DFT-r2SCAN gives Ta6GaSi in P-6m2, #187 a V/N of 17.1 A^3/atom.